Simulation summary

Al5In2P7 (space group R3m); DFT-PBE; conduction-band effective mass: 0.36 m0